MP2 (PySCF) gives a single molecule of F₂(HO)Si-OH a reaction energy ΔE with a single F atom of -1.100 eV.
BEEF-vdW (Quantum ESPRESSO, free layers: 2, k points: 12, layers: 4) predicts that O₂ on Ir(111) covered by a single atomic layer of Rh (no coadsorbates) (remark: may be unconverged) has a surface work function (WF) before interaction with the incident O₂ of 5.29 eV.
the mean of r²SCAN and BEEF-vdW gives O adsorbed on monolayer Co on Cu/Ni(111) under -2% strain a ΔE_ads(O, θ = 1/4 ML) of -2.59 eV, an O adsorption energy (θ = 1/4 → 1/2 ML) of -1.64 eV, a differential Ead of O (θ from 1/2 to 1 ML) of -0.95 eV, a work function at 1/4 ML relative to the clean surface of 0.37 eV, a perpendicular stretch frequency ν⊥ of O adatoms at 1/4 ML of 513 1/cm and a layer inversion energy for the two outermost layers under adsorbed oxygen of 0.43 eV atom⁻¹.
kinetic Monte Carlo on r²SCAN (VASP) gives oxygen on Nb(110), after 33.6 L of O2 at 450 K an O* coverage of 0.52 ML.